Simulation summary

formula  space group  theory  result
LaZnPN  R3m  DFT-PBEsol  directionally averaged resistivity–mean free path product 13.22 10⁻¹⁶ Ω m²; product of resistivity and electron mean free path in the ab plane 12.89 10⁻¹⁶ Ω m²; c-axis resistivity–mean free path product 13.92 10⁻¹⁶ Ω m²; Poisson's ratio (Voigt–Reuss–Hill average) 0.356; longitudinal wave speed cL in a polycrystal 4.733 km/s; vt (polycrystal) 2.239 km/s
SrCu2P  I-4m2  DFT-PBEsol  directionally averaged resistivity–mean free path product 17.04 10⁻¹⁶ Ω m²; product of resistivity and electron mean free path in the ab plane 18.93 10⁻¹⁶ Ω m²; c-axis resistivity–mean free path product 14.21 10⁻¹⁶ Ω m²; Poisson's ratio (Voigt–Reuss–Hill average) 0.315; longitudinal wave speed cL in a polycrystal 4.693 km/s; vt (polycrystal) 2.439 km/s
LaYSeTe  R3m  DFT-PBEsol  directionally averaged resistivity–mean free path product 26.31 10⁻¹⁶ Ω m²; product of resistivity and electron mean free path in the ab plane 20.87 10⁻¹⁶ Ω m²; Poisson's ratio (Voigt–Reuss–Hill average) 0.312; longitudinal wave speed cL in a polycrystal 4.139 km/s; vt (polycrystal) 2.162 km/s; Debye temperature (elastic) 238.2 K
MoZn2Ga  P4/mmm  DFT-PBEsol  directionally averaged resistivity–mean free path product 12.02 10⁻¹⁶ Ω m²; product of resistivity and electron mean free path in the ab plane 10.14 10⁻¹⁶ Ω m²; c-axis resistivity–mean free path product 19.11 10⁻¹⁶ Ω m²; Poisson's ratio (Voigt–Reuss–Hill average) 0.324